TaSc3H8 (space group I4/mmm) was studied in the RPA on the bulk modulus (on r²SCAN's orbitals), where its RPA bulk modulus equals 125.5 GPa.